{"compound": "ordered PbGeSe0.5S0.5Te", "space_group": "No. 6", "method": "r2SCAN meta-GGA", "remark": "doubtful: the cells may differ in a second way, such as a distortion that only some of them made, so their differences needn't come from the stated change; without LO-TO splitting", "highest optical phonon frequency at Γ [cm-1]": 243}
{"compound": "ordered SrScIn0.75Ga0.25", "space_group": "No. 107", "system": "ε_[110] = +2%, uniaxial", "method": "PET-OMat-S (machine-learned potential)", "remark": "without LO-TO splitting", "highest optical phonon frequency at Γ [cm-1]": 210}
{"compound": "BaGa2", "space_group": "No. 227", "method": "SevenNet-0 (machine-learned potential)", "remark": "without LO-TO splitting", "highest optical phonon frequency at Γ [cm-1]": 79}
{"compound": "NaMgAsO4", "space_group": "No. 82", "system": "P = 20 GPa", "method": "r2SCAN meta-GGA", "remark": "without LO-TO splitting", "highest optical phonon frequency at Γ [cm-1]": 900}
{"compound": "LaIrGa5", "space_group": "No. 123", "method": "HSE03", "remark": "without LO-TO splitting", "highest optical phonon frequency at Γ [cm-1]": 226}
{"compound": "ordered Zn0.5Hg0.5S", "space_group": "No. 31", "system": "(001) plane strained biaxially by +1.5%", "method": "PET-OMAD-S (machine-learned potential)", "remark": "without LO-TO splitting", "highest optical phonon frequency at Γ [cm-1]": 316}
{"compound": "Sr2AlBiO6", "space_group": "I4/m", "method": "DFT (PBEsol)", "remark": "without LO-TO splitting", "highest optical phonon frequency at Γ [cm-1]": 702}
{"compound": "ordered GaTeBr0.5I0.5", "space_group": "No. 8", "method": "DFT-LDA", "remark": "without LO-TO splitting", "highest optical phonon frequency at Γ [cm-1]": 279}
{"compound": "ordered Mg0.4Cd0.6Se", "space_group": "No. 166", "system": "shear strain of +3.6% between the [1-100] and [11-20] directions", "method": "DFT (PBEsol)", "remark": "without LO-TO splitting", "highest optical phonon frequency at Γ [cm-1]": 294}
{"compound": "TlSiS3", "space_group": "No. 162", "system": "+1.5% biaxial strain parallel to (0001), zero out-of-plane strain", "method": "r²SCAN+D3(BJ)", "remark": "without LO-TO splitting", "highest optical phonon frequency at Γ [cm-1]": 525}
{"compound": "LaCl2I", "space_group": "No. 166", "method": "vdW-DF-cx", "remark": "without LO-TO splitting", "highest optical phonon frequency at Γ [cm-1]": 265}
{"compound": "IBr", "space_group": "No. 14", "system": "P = 4 GPa", "method": "r²SCAN+D3(BJ)", "remark": "without LO-TO splitting", "highest optical phonon frequency at Γ [cm-1]": 233}
{"compound": "KBiSTe", "space_group": "No. 160", "method": "PET-OMat-S+D3(BJ) (machine-learned potential)", "remark": "without LO-TO splitting", "highest optical phonon frequency at Γ [cm-1]": 210}
{"compound": "Nb3Mo3RuCu", "space_group": "No. 25", "method": "DFT (PBEsol)", "remark": "without LO-TO splitting", "highest optical phonon frequency at Γ [cm-1]": 310}
{"compound": "Ba4O3", "space_group": "P-43m", "method": "DFT (PBEsol)", "remark": "without LO-TO splitting", "highest optical phonon frequency at Γ [cm-1]": 329}
{"compound": "ZrCu2Ni2Ga", "space_group": "No. 44", "method": "PET-OMat-S (machine-learned potential)", "remark": "without LO-TO splitting", "highest optical phonon frequency at Γ [cm-1]": 360}
{"compound": "Pb2TeBr2", "space_group": "No. 166", "method": "rVV10", "remark": "without LO-TO splitting", "highest optical phonon frequency at Γ [cm-1]": 128}
{"compound": "Ti2V3Ni", "space_group": "No. 166", "method": "r2SCAN meta-GGA", "remark": "without LO-TO splitting", "highest optical phonon frequency at Γ [cm-1]": 369}
{"compound": "TaPtCu4", "space_group": "F-43m", "method": "r2SCAN meta-GGA", "remark": "without LO-TO splitting", "highest optical phonon frequency at Γ [cm-1]": 387}
{"compound": "Ca10CuAg", "space_group": "No. 139", "system": "(110) plane strained biaxially by +2.4%", "method": "DFT (PBEsol)", "remark": "without LO-TO splitting", "highest optical phonon frequency at Γ [cm-1]": 179}
{"compound": "MgSrZnN2", "space_group": "I4mm", "method": "DFT (PBEsol)", "remark": "without LO-TO splitting", "highest optical phonon frequency at Γ [cm-1]": 729}
{"compound": "V2Te", "space_group": "No. 129", "method": "DFT-LDA", "remark": "without LO-TO splitting", "highest optical phonon frequency at Γ [cm-1]": 314}
{"compound": "RbF2", "space_group": "No. 139", "system": "ε_[100] = +3%, uniaxial", "method": "AM05", "remark": "without LO-TO splitting", "highest optical phonon frequency at Γ [cm-1]": 420}
{"compound": "Ge2BiInTe5", "space_group": "No. 8", "method": "DFT (PBEsol)", "remark": "doubtful: differences from other cells or methods may come from unequal k-meshes, smearings or other settings; without LO-TO splitting", "highest optical phonon frequency at Γ [cm-1]": 152}
{"compound": "Cu3NiAl8", "space_group": "No. 221", "system": "lattice fixed to that of NiPt3Al8", "method": "PET-OMat-S (machine-learned potential)", "remark": "without LO-TO splitting", "highest optical phonon frequency at Γ [cm-1]": 280}
{"compound": "Y3InN", "space_group": "No. 221", "system": "+2.25% biaxial strain parallel to (001), zero out-of-plane strain", "method": "r2SCAN meta-GGA", "remark": "without LO-TO splitting", "highest optical phonon frequency at Γ [cm-1]": 399}
{"compound": "NbAuAl2", "space_group": "P4/mmm", "system": "+2% biaxial strain in the (100) plane", "method": "r2SCAN meta-GGA", "remark": "without LO-TO splitting", "highest optical phonon frequency at Γ [cm-1]": 326}
{"compound": "ordered In0.5Ga0.25Al0.25P", "space_group": "No. 82", "method": "r2SCAN meta-GGA", "remark": "without LO-TO splitting", "highest optical phonon frequency at Γ [cm-1]": 431}
{"compound": "MgFePt2", "space_group": "No. 123", "system": "+1% biaxial strain parallel to (001), zero out-of-plane strain", "method": "SevenNet-l3i5 (machine-learned potential)", "remark": "doubtful: it relaxed to a cell whose proportions differ from the given one's by over 8%; without LO-TO splitting", "highest optical phonon frequency at Γ [cm-1]": 329}
{"compound": "Ag2AuTlTiTe4", "space_group": "No. 111", "method": "optB88-vdW", "remark": "without LO-TO splitting", "highest optical phonon frequency at Γ [cm-1]": 251}
{"compound": "BaBiAsO6", "space_group": "No. 149", "method": "MACE-MPA-0 (machine-learned potential)", "remark": "without LO-TO splitting", "highest optical phonon frequency at Γ [cm-1]": 598}
{"compound": "ordered Ga0.5Al0.5P0.75As0.25", "space_group": "No. 156", "method": "DFT-LDA", "remark": "without LO-TO splitting", "highest optical phonon frequency at Γ [cm-1]": 446}